First-principles data

Sn_Ti in L12 Al3Ti (1 in every 8 substituted) was studied in TM, where its mean density of states in a window of roughly ±0.4 eV centred on EF equals 0.547 states/eV per atom. Within r²SCAN, monoclinic Zn2Pt4SiGe (space group Pm) is found to have a volume per atom of 16.3 Å3/atom.